Task: estimate the SevenNet-0 (machine-learned potential) result for the TaCrN(10$\bar{1}$0) surface (P31m) (t$_{film}$ = 4.4 Å).
Answer: surface formation energy 2.17 J/m²

Q: What does PET-OMat-S (machine-learned potential) give for the (001) surface of cubic Zr2C (Fd-3m) (9.3 Å film)?
A: The surface formation energy is 1.50 J/m².

Task: estimate the DFT (PBEsol) result for the Sc$_{2}$V$_{3}$O$_{8}$(100) surface (C2/m) (t$_{film}$ = 14.9 Å).
Answer: surface formation energy 1.61 J/m²

Q: What does MACE-MPA-0 (machine-learned potential) give for the Sr$_{2}$GeO$_{4}$(010) surface (Fddd) (t$_{film}$ = 7.8 Å)?
A: The surface formation energy is 1.00 J/m².

Task: estimate the HSE06 hybrid DFT result for the Sr$_{2}$Pd(100) surface (I4/mcm) (t$_{film}$ = 14.9 Å) (remark: doubtful: it includes the strain energy of another functional's geometry).
Answer: surface formation energy 0.31 J/m²

Q: What does HSE06 hybrid DFT give for the PuTe$_{2}$(001) surface (P4/nmm) (t$_{film}$ = 8.7 Å) (remark: doubtful: it includes the strain energy of another functional's geometry)?
A: The surface formation energy is 0.28 J/m².

Task: estimate the TM result for the Sn$_{2}$SiGe$_{2}$(110) surface (C2/m) (t$_{film}$ = 9.7 Å) (remark: doubtful: it includes the strain energy of another functional's geometry).
Answer: surface formation energy 0.69 J/m²

Task: estimate the DFT (PBEsol) result for the AuGeP$_{2}$(110) surface (I$\bar{4}$2d) (t$_{film}$ = 5.9 Å).
Answer: surface formation energy 0.79 J/m²

Task: estimate the DFT-LDA result for the (010) surface of Zn2SeTe (Cm) (4.1 Å film) (remark: doubtful: it includes the strain energy of another functional's geometry).
Answer: surface formation energy 0.37 J/m²

Task: estimate the r²SCAN+rVV10 result for the ZrCoC(10$\bar{1}$0) surface (P$\bar{6}$2m) (t$_{film}$ = 10.3 Å).
Answer: surface formation energy 2.62 J/m²

Q: What does DFT (PBEsol) give for the Hf$_{3}$Co$_{2}$Cu(110) surface (P4/mmm) (t$_{film}$ = 6.7 Å)?
A: The surface formation energy is 1.90 J/m².

Task: estimate the DFT-LDA result for the (0001) surface of Pd3AuSb8 (R-3) (11.3 Å film) (remark: doubtful: it includes the strain energy of another functional's geometry).
Answer: surface formation energy 1.11 J/m²

Q: What does HSE06 hybrid DFT give for the NiSn(10$\bar{1}$0) surface (P6$_{3}$/mmc) (t$_{film}$ = 13.6 Å) (remark: doubtful: it includes the strain energy of another functional's geometry)?
A: The surface formation energy is 1.21 J/m².

Task: estimate the DFT-LDA result for the Ga$_{3}$Al$_{2}$P$_{5}$(100) surface (Imm2) (t$_{film}$ = 7.7 Å) (remark: doubtful: it includes the strain energy of another functional's geometry).
Answer: surface formation energy 1.08 J/m²

Task: estimate the PET-OMat-S (machine-learned potential) result for the (100) surface of FeNi4 (C2/m) (3.6 Å film).
Answer: surface formation energy 2.42 J/m²

Q: What does HSE06 hybrid DFT give for the TiTaMo$_{2}$(010) surface (Cmcm) (t$_{film}$ = 8.9 Å) (remark: doubtful: it includes the strain energy of another functional's geometry)?
A: The surface formation energy is 2.55 J/m².

Q: What does PET-OMat-S (machine-learned potential) give for the MnFe$_{3}$Co(100) surface (Imm2) (t$_{film}$ = 4.8 Å) (remark: doubtful: the cells may differ in a second way, such as a distortion that only some of them made, so their differences needn't come from the stated change)?
A: The surface formation energy is 2.59 J/m².

Task: estimate the r2SCAN meta-GGA result for the Ba$_{4}$SbTe$_{2}$Br(100) surface (I4/mmm) (t$_{film}$ = 3.4 Å).
Answer: surface formation energy 0.36 J/m²

Task: estimate the MACE-MPA-0 (machine-learned potential) result for the UMn$_{4}$P$_{2}$(001) surface (P4$_{2}$/mnm) (t$_{film}$ = 8.9 Å).
Answer: surface formation energy 2.07 J/m²

Task: estimate the HSE06 hybrid DFT result for the (110) surface of Ti2NiAu (P4mm) (8.9 Å film) (remark: doubtful: it includes the strain energy of another functional's geometry).
Answer: surface formation energy 1.67 J/m²

Q: What does r2SCAN meta-GGA give for the Ta$_{3}$MoAs$_{3}$P(010) surface (Cm) (t$_{film}$ = 5.0 Å)?
A: The surface formation energy is 2.45 J/m².

Q: What does r²SCAN+D4 give for the MgCd$_{2}$SSe$_{2}$(100) surface (Cmc2$_{1}$) (t$_{film}$ = 18.9 Å) (remark: doubtful: it includes the strain energy of another functional's geometry)?
A: The surface formation energy is 0.45 J/m².

Task: estimate the HSE06 hybrid DFT result for the Cs$_{2}$KIrF$_{6}$(110) surface (Fm$\bar{3}$m) (t$_{film}$ = 6.4 Å).
Answer: surface formation energy 0.33 J/m²

Q: What does HSE06 hybrid DFT give for the Sc$_{4}$RuZn(110) surface (P4/mmm) (t$_{film}$ = 9.1 Å) (remark: doubtful: it includes the strain energy of another functional's geometry)?
A: The surface formation energy is 1.55 J/m².